compound & symmetry & functional & result \\
\hline
bismuth copper palladium oxide Bi₂CuPdO₆ & P2₁/c, monoclinic & r2SCAN & magnitude of the spin contribution to the copper magnetic moment in the presence of SOC 0.54 μB \\
intermetallic Ca₂Rh₃Bi₄ & Fmmm, orthorhombic & r2SCAN & magnitude of the spin contribution to the rhodium magnetic moment in the presence of SOC 0.24 μB; total spin magnetic moment with spin-orbit coupling 0.76 μB per formula unit \\
intermetallic TaV₂Pt & P4₂/mmc, tetragonal & r2SCAN & magnitude of the spin contribution to the vanadium magnetic moment in the presence of SOC 1.08 μB \\
calcium magnesium platinum oxide Ca₂MgPtO₆ & P2₁/c, monoclinic & r2SCAN & magnitude of the spin contribution to the platinum magnetic moment in the presence of SOC 0.39 μB; magnitude of the spin contribution to the oxygen magnetic moment in the presence of SOC 0.13 μB; total spin magnetic moment with spin-orbit coupling 1.33 μB per formula unit \\
rubidium nickel thorium sulfide RbNiThS₃ & Cmcm, orthorhombic & r2SCAN+rVV10 & magnitude of the spin contribution to the nickel magnetic moment in the presence of SOC 0.84 μB \\
intermetallic FeRhPt₆ & P4/mmm, tetragonal & r2SCAN & magnitude of the spin contribution to the iron magnetic moment in the presence of SOC 3.52 μB; magnitude of the spin contribution to the rhodium magnetic moment in the presence of SOC 0.66 μB; magnitude of the spin contribution to the platinum magnetic moment in the presence of SOC 0.36 μB; total spin magnetic moment with spin-orbit coupling 6.14 μB per formula unit \\
UHBrCl & R3m & r2SCAN+rVV10 & magnitude of the spin contribution to the uranium magnetic moment in the presence of SOC 2.18 μB \\
Ra₂Cu₂CmNbO₈ & P4/mmm, tetragonal & r2SCAN & magnitude of the spin contribution to the copper magnetic moment in the presence of SOC 0.49 μB; Cm spin moment magnitude (with SOC) 6.30 μB \\
intermetallic Eu₂Au₆Al₃ & R-3c, rhombohedral & r2SCAN & magnitude of the spin contribution to the europium magnetic moment in the presence of SOC 6.75 μB; total spin magnetic moment with spin-orbit coupling 13.87 μB per formula unit \\
lithium thallium uranium sulfide LiTl₃U₂S₆ & C2/m, monoclinic & r2SCAN+rVV10 & magnitude of the spin contribution to the uranium magnetic moment in the presence of SOC 1.76 μB \\
cesium uranium selenide Cs₅USe₅ & C2/m, monoclinic & r2SCAN+rVV10 & magnitude of the spin contribution to the uranium magnetic moment in the presence of SOC 1.26 μB \\
intermetallic Co₂NiPt₉ & P4/mmm, tetragonal & r2SCAN & magnitude of the spin contribution to the cobalt magnetic moment in the presence of SOC 2.28 μB; magnitude of the spin contribution to the nickel magnetic moment in the presence of SOC 0.92 μB; magnitude of the spin contribution to the platinum magnetic moment in the presence of SOC 0.25 μB; total spin magnetic moment with spin-orbit coupling 7.45 μB per formula unit \\